Calculated properties

Within r2SCAN+rVV10, the reaction O-Si(SiCl3)Cl2* + tBuOH → O-Si(SiCl3)Cl(OtBu)* + HCl (co-reactant's ligand exchange; following O-H* + Si2Cl6 → O-Si(SiCl3)Cl2* + HCl; the grafted Si is bonded to one O of the surface; SiCl3 = trichlorosilyl) on hydroxylated α-cristobalite SiO2(101) (single silanols, 4.9 OH/nm²) (lateral cell size 1.63 nm²) is found to have a ZPVE correction to ΔE‡ referenced to the adsorbed reactants of -0.02 eV, a ΔE_ZPE of the TS, referenced to infinitely separated reactants of 0.02 eV, a zero-point vibrational energy (ZPVE) correction to the adsorption energy prior to reaction of 0.04 eV and a ΔZPVE from isolated reactants to isolated products of -0.12 eV.